DFT results

When Al2GaP2As in Imm2 is calculated with DFT (PBEsol), the polycrystalline transverse sound velocity is 3.644 km s⁻¹ and the Θ_D (elastic) is 436.3 K.